We ran rev-vdW-DF2 on gaseous Na(C10H20O5)(hfac) (C10H20O5 has SMILES C1COCCOCCOCCOCCO1) (from the crystal with space group P-1, 2 formula units per primitive cell, an ordered model of a disordered crystal) and found that its dipole moment is 10.15 D, its lowest harmonic wavenumber is 13 cm-1 and its mean Na-O bond length is 2.450 Å.
We ran DFT (PBEsol) on the band of the bend of OH bonded to Si (mixed with the Si-O stretch of OH bonded to Si; the 2nd highest in wavenumber of 3 such; one mode per cell) at the reacting site before the step Sn-O-H* + HfCl4 → Sn-O-HfCl3* + HCl (earlier: SnCl4 binds at O-H and loses Cl as HCl, then H2O replaces the grafted group's Cl with OH, releasing HCl (three times)) on (101) surface of α-cristobalite SiO2 with 4.9 Q³ silanols/nm² (A_cell = 1.6 nm²) (remark: not checked against measurements; rough, from few k-points) and found that its infrared intensity (per cell, summed over both in-plane directions) is 86 km/mol.
When a Zn atom (with a share of the trapped electrons; neighbours O at 1.96, 2.07 and 2.16 Å; nearest metal Ga at 2.42 Å; 1.78 Å from the defect) at an O vacancy with one H 2.2 Å away (charge -1; as H on metal; the missing O was bonded to 1 In, 1 Ga and 2 Zn; the metals nearest to the vacant site are Ga at 1.7 Å, Zn at 1.8 Å, Zn at 2.3 Å, In at 2.4 Å and Zn at 2.9 Å) in amorphous InGaZnO4 quenched at 3 K/ps is calculated with r2SCAN meta-GGA (remark: not checked against measurements; a learned potential made the glass; metals trap two of the electrons, and in HSE06 such forms are almost never as stable as charge +1; without the cell's charged background, about 0.2 eV higher per unit of positive charge; with the core hole its sign may differ), the initial-state Zn 1s binding-energy shift (relative to its element's mean in the defect-free film) is 0.73 eV and the initial-state Zn 1s binding-energy shift (relative to the same atom without the defect) is 0.42 eV.
We ran LAK on r2SCAN geometries on an O atom (bonded to 3 In and 1 Zn; 3.44 Å from the defect) at an O vacancy with one H 3.9 Å away (charge -1; as H on metal; the missing O was bonded to 2 In and 1 Zn; the metals nearest to the vacant site are Ga at 1.1 Å, Zn at 1.8 Å, Zn at 2.0 Å, In at 3.3 Å and Zn at 3.4 Å) in amorphous multicomponent oxide with In, Ga and Zn cations in a mole ratio of 3:1:1 (remark: such values missed their lab check; a learned potential made the glass; it may ionize in a larger cell; metals trap two of the electrons, and in HSE06 such forms are almost never as stable as charge +1) and found that its quadrupole coupling C_Q of ¹⁷O is -1.68 MHz.
When a gain peak (mostly the bend of NH bonded to Hf and Si) in the infrared difference spectrum (after less before, reacting groups only, field normal to the surface, 20 cm-1 line width) of the step N-H* + Hf(NMe2)4 → N-Hf(NMe2)3* + HNMe2 on NH2/NH-terminated amorphous Si3N4 (4.3 NH2/nm², 4.3 NH/nm²) (A_cell = 1.2 nm²) is calculated with r2SCAN+rVV10 (remark: not checked against measurements; one small patch, and a learned potential made the glass; the product may have lower forms), the infrared intensity gained (per cell, as that of one line of the same height) is 35 km/mol.
We ran r2SCAN on r2SCAN+rVV10 geometries on intact adsorbed W(CO)6 on amorphous Al2O3 with 7.2 OH groups/nm² (surface coverage 0.90 nm⁻²) (remark: one small patch, and a learned potential made the glass; the surface is metastable, as it has a lower form; a bond of the surface opens) and found that its shift of the vacuum level by the adsorbate (relative to the adsorbate-free surface) is 0.09 eV.
When the Ca–P complex (CaGa–PN) in GaN (charge 0, spin 1/2, about C3v symmetry, nucleus: Ga with 4 N at 1.94 to 1.95 Å, 4.48 Å from the atom with the most spin, mean of 6 alike) is calculated with r2SCAN on HSE06 geometries (remark: the isotropic part lacks core polarization; in a test radical the isotropic part was over 25% off the all-electron value), the isotropic ⁶⁹Ga hyperfine coupling a is -8.97 MHz and the axial ⁶⁹Ga hyperfine coupling b (A∥ = a + 2b) is 1.23 MHz.
When an O atom (bonded to 2 Ga and 1 Zn; 2.70 Å from the defect) at interstitial H (charge -1; as a hydroxyl; nearest metals Zn at 2.2 Å, Zn at 2.3 Å, Ga at 2.4 Å, Ga at 2.5 Å and Zn at 2.6 Å) in non-crystalline Ga-Zn oxide of metal composition Ga:Zn = 1:1 is calculated with r2SCAN meta-GGA (remark: such values missed their lab check; a learned potential made the glass; metals trap two of the electrons; includes a lasting rearrangement of the glass; the sign means little, as η is near 1), the quadrupole coupling C_Q of ¹⁷O is -5.17 MHz and the field-gradient asymmetry η is 0.95.
When the cleavage of the Sn–O bond by aqueous F⁻ in the Sn(OH)-OSnOH cluster model of SnO (3 extra explicit H2O, [etchant] = 1 M, incoming ligand coordinates to the metal first) is calculated with r2SCAN-D4/SMD//B3LYP-D4 (remark: this method missed its lab check; the metal has fewer neighbors than in many solids, so may react far more easily than its film; the metal may hold too few waters; ωB97M-V's barriers on metals are below measured ones; forms with a further bridge, which can be much lower, were left out), the Gibbs energy barrier at 25 °C (largest rise from the reactants or any minimum reached first) is 23.9 kJ/mol and the log10 of the Eyring rate per bond in s⁻¹ (25 °C, 1 mol/L of etchant) is 8.6.
When the gas-phase dissociative ionization e⁻ + Cu(nacnac)(N2) → Cu(nacnac) + N2⁺ + 2 e⁻ (nacnac: N,N'-dimethyl-2,4-pentanediiminato) is calculated with ωB97M-V//ωB97X-D3(BJ) (remark: not checked against measurements), the thermochemical threshold energy at 0 K is 16.40 eV.
We ran r2SCAN+rVV10//rev-vdW-DF2 on the reaction Al(N(CH3)2)2(hfac)* → Al(N(CH3)2)(hfac)* + N(CH3)2* on Al/Cu-terminated η2-CuAl(001) (axes b < c < a) (hfac: hexafluoroacetylacetonate) (remark: the same calculation in rev-vdW-DF2 missed its lab check) and found that its activation barrier from the adsorbed reactant is 0.74 eV and its energy of the transition state relative to the gas-phase reactant is -3.40 eV.
When an O atom (bonded to 1 In and 3 Zn at 1.91 to 2.15 Å) in amorphous In-Zn oxide (In:Zn = 1:2) (defect-free, quenched sample 7) is calculated with r2SCAN with semicore states (remark: such values missed their lab check; a learned potential made the glass; the sign means little, as η is near 1), the quadrupole coupling C_Q of ¹⁷O is 1.45 MHz.
We ran r2SCAN+rVV10 on the etch step HCl(g) → Cl (on 1 Zr) + H (on 1 O), with the surface's Zr-F, Zr-F and Zr-F formed, and F-Zr, Zr-F and Zr-F parted (HCl splitting its H-Cl bond, starting over Zr and O) on fluorinated m-ZrO2(-111) at 18.0 F/nm² (1.33 nm² slab model) (remark: the surface is metastable, as it has a lower form) and found that its zero-point correction to the adsorption energy before reaction is 0.05 eV and its zero-point correction to the reaction energy (from the separated reactants to the product) is 0.14 eV.
When LaCl2(NiPr2)⁻(g) → LaCl2(g) + NiPr2⁻(g) is calculated with ωB97M-V//ωB97X-D3(BJ) (remark: not checked against measurements), the dissociation energy at 0 K is 3.94 eV.
When an O atom (bonded to 1 Al at 1.79 Å, 1 Ga at 1.90 Å and 1 Zn at 1.97 Å; 4.3 Å from the defect's centre; 1.8 Å into the amorphous InGaZnO4 from the interface) at an O vacancy with added 2 Cl (charge 0; 0.4 Å into the amorphous InGaZnO4 from the interface) in a stack of a-Al2O3 on a-InGaZnO4 is calculated with r2SCAN ΔSCF on HSE06 geometries (remark: atoms' shifts narrowly missed their lab check; one small model of the interface; includes a wider rearrangement of the stack), the core-level O 1s binding-energy shift (relative to the mean line inside the amorphous InGaZnO4 without the defect) is 0.37 eV.
We ran r2SCAN+rVV10 on a bilayer of BiTeI (Te-Bi-I from the bottom) midway between AbC AcB and AbC BaC stacking (stacking written from the bottom layer up, anion sites capitalized) (remark: not checked against measurements) and found that its energy relative to AbC AcB stacking is 18.58 meV per unit cell, its interlayer spacing between the facing atomic planes is 3.461 Å and its electrostatic potential step (vacuum above minus below) is -791.0 mV.
When a missing C atom near the SiO2/4H-SiC(1-100) interface (distance to interface 1: 2.0 Å, within 4H-SiC, site coordination: 4 Si) is calculated with HSE06 hybrid DFT (remark: one site in one model), the net spin moment (charge state 0) is 0.00 μB and the shortest distance across the vacancy, Si-Si (charge state 0) is 2.62 Å.
We ran RPBE//rev-vdW-DF2 on the reaction HfCpCl3* → HfCpCl2* + Cl* on Hf/N-terminated HfN(100) and found that its activation barrier from the adsorbed reactant is 0.30 eV and its energy of the transition state relative to the gas-phase reactant is -1.13 eV.
When Cd migration by the vacancy mechanism in Ni2Si (space group Pnma) (on Ni's site, paired with a vacancy of Ni, axes b < a < c) is calculated with r2SCAN meta-GGA (remark: not checked against measurements; activation energies built on it missed their lab check), the migration barrier (along [100]) is 1.44 eV, the upper bound on the migration barrier (within the (001) plane) is 1.46 eV, the upper bound on the migration barrier (in all three dimensions) is 1.82 eV and the top of the highest hop in which the guest moves (above the lowest guest-vacancy pair) is 1.12 eV.
When the recoil ejection of Mo from the surface of clean Mo(100) surface after addition of 5.1 S/nm² (θ = 0° kick along the outward normal to Mo, 7.681 eV, anchored by 9 Mo-Mo and 2 Mo-S bonds, 1.06 Å below the highest atom, 0.79 nm² cell, 0 K, single trajectory) is calculated with r2SCAN molecular dynamics, the magnetic moment within the Mo's atomic spheres (at 149.39 fs) is 4.39 μB, the magnetic moment within the Mo's atomic spheres (at 196.1 fs) is 4.53 μB and the magnetic moment within the Mo's atomic spheres (at 251.31 fs) is 4.56 μB.
When one F atom on free-standing graphene with a single C vacancy whose 3 rim atoms are replaced by N is calculated with r2SCAN+rVV10 (remark: r2SCAN+rVV10 missed the one such barrier measured), the energy relative to the free atom (at the transition state for passing through) is 1.42 eV, the energy relative to ½ F2 (at the transition state for passing through) is 2.27 eV and the energy relative to an adatom on the pristine sheet (at the transition state for passing through) is 2.94 eV.
When an O atom (bonded to 2 Ga and 1 Zn at 1.85 to 1.96 Å) in non-crystalline Ga-Zn oxide of metal composition Ga:Zn = 1:2 (quenched structure 7, no defects) is calculated with r2SCAN with semicore states (remark: such values missed their lab check; a learned potential made the glass), the quadrupole coupling C_Q of ¹⁷O is 5.26 MHz.
We ran r2SCAN meta-GGA on substitutional Li on the Zn site (LiZn) in ZnSe (charge -1, atom: Se with 3 Zn at 2.41 Å and 1 Li at 2.47 Å, 2.5 Å from the defect) and found that its Bader charge of Se (ground state) is -0.89 e and its change in the Bader charge of Se (from the perfect crystal) is -0.09 e.
We ran RPBE//rev-vdW-DF2 on the reaction Pt(CH3)2(cod)(g) + 5/2 chd(g) → Pt(s) + 7/2 C6H6(g) + C2H4(g) + C2H2(g) + 11/2 H2(g) (chd: 1,3-cyclohexadiene, cod: 1,5-cyclooctadiene) (remark: this method missed its lab check, putting depositions too far uphill) and found that its electronic reaction energy is 2.05 eV, its reaction free energy with each gas at 1 bar (200 °C) is -3.94 eV, its reaction free energy with each gas at 1 bar (300 °C) is -4.92 eV and its reaction free energy with each gas at 1 bar (400 °C) is -5.92 eV.